Compound; Symmetry; System; measured; Functional; Remark; Heat of formation [eV atom⁻¹]
monoclinic BiSb₃Se₃Te₃; Cm, no. 8; 2D sheet, layer count 1; -; PBE+D3(BJ); -; -0.13
monoclinic In₃GaTe₂SeS; Cm, no. 8; -; -; r2SCAN+D3(BJ); -; -0.54
chalcopyrite CuAlS2; I-42d; -; -; PET-OMAD-S (machine-learned potential); -; -0.84
cubic Li₂AuGa; F4̄3m, no. 216; -; -; optB88-vdW; doubtful: it includes the strain energy of another functional's geometry; -0.54
monoclinic TiSn₃S₇Se; Cm, no. 8; 2D sheet, layer count 1; -; PBE+D3(BJ); -; -0.60
TiMoSi4; F222; -; -; PBEsol; doubtful: it includes the strain energy of another functional's geometry; -0.62
rhombohedral NbSSe; R3m, no. 160; 2D sheet, layer count 1; -; PBE+D3(BJ); -; -0.91
monoclinic RhSi; P2₁/c, no. 14; -; RhSi (P213): formation enthalpy -122.17 kJ/mol, or -0.63312 eV/atom; PET-OMAD-S (machine-learned potential); -; -0.90